compound, case, functional, remark, ²H C_Q [MHz], quadrupolar asymmetry parameter η_Q
amorphous InGaZnO4 cooled from the melt at 270 K/ps, "H atom (of a hydroxyl; nearest O at 1.000 and 1.62 Å; its O has Zn at 1.98 Å (which has 4 O), Zn at 2.03 Å (4 O), In at 2.31 Å (4 O)) at interstitial H (charge -1; as a hydroxyl; nearest metals Zn at 2.5 Å, Ga at 2.6 Å, Zn at 2.6 Å, Ga at 2.8 Å and In at 2.8 Å)", HSE06 on r²SCAN geometries, "such values missed their lab check, which had only other elements; a learned potential made the glass; it may ionize in a larger cell; metals trap two of the electrons, and in HSE06 such forms are almost never as stable as charge +1", 0.191, 0.05